Calculated properties

Within HSE06 (partly with r2SCAN force constants) + T-matrix and Boltzmann transport, the point defect Pd<sub>Si</sub> in 4H-SiC (4H, hex. Si site, net charge +2, 1E+20 defects/cc, excl. free-carrier scattering) (remark: the same calculation in r2SCAN missed its lab check on dopants that give free carriers; the defect's scattering is probably a little low; from a small supercell, whose images affect the defect strongly) is found to have a lattice thermal conductivity at 300 K (perpendicular to c) of 177 W/(m K) and a lattice thermal conductivity at 300 K (along c) of 155 W/(m K).